Computed values

Compound, System, Theory, Remark, Result
SrTiO3–BaTiO3 perovskite superlattice with (111) orientation, "R3m structure, 1/3 cation layers per period, no external stress, a ≤ b ≤ c in pseudocubic notation", PBEsol on r²SCAN+rVV10 geometries, not checked against measurements, average BEC of Sr along a 2.61 e; mean Sr BEC along b 2.61 e; mean Z*_cc(Sr) 2.61 e; average BEC of Ba along a 2.78 e; mean Ba BEC along b 2.78 e; mean Z*_cc(Ba) 2.78 e
RP Sr4Ti3O10, "(001) film at -3% biaxial strain, space group Cmce, the ideal Ruddlesden-Popper cell's axes a ≤ b", PBEsol on r²SCAN+rVV10 geometries, not checked against measurements; the Ruddlesden-Popper cell can't hold tilts that may lower it, average BEC of Sr along a 2.46 e; mean Sr BEC along b 2.46 e; mean Z*_cc(Sr) 2.68 e; average BEC of Ti along a 7.37 e; mean Ti BEC along b 7.37 e; mean Z*_cc(Ti) 5.76 e
periodic (110) heterostructure of alternating B1-phase SrO and BaO layers, "2 and 2 cation planes in turn, stress-free, space group Pmmn, pseudocubic axes a ≤ b", PBEsol on r²SCAN+rVV10 geometries, not checked against measurements, average BEC of Sr along a 2.51 e; mean Sr BEC along b 2.51 e; mean Z*_cc(Sr) 2.37 e; average BEC of Ba along a 2.69 e; mean Ba BEC along b 2.69 e; mean Z*_cc(Ba) 2.91 e
perovskite SrTiO3 with 1 Bi for Sr and 1 Li for Sr in 4 formula units, "lowest arrangement found, stress-free, space group Pm, pseudocubic axes a ≤ b ≤ c", PBEsol on r²SCAN+rVV10 geometries, not checked against measurements, average BEC of Sr along a 2.53 e; mean Sr BEC along b 2.55 e; mean Z*_cc(Sr) 2.57 e; average BEC of Li along a 1.25 e; mean Li BEC along b 1.22 e; mean Z*_cc(Li) 1.23 e